DFT results

When NiAlGe [F-43m] is calculated with LAK, the D(E) averaged from about 0.2 eV below to about 0.2 eV above EF is 0.336 states/eV per atom and the average electron speed at the Fermi level is 9.111 10⁵ m/s.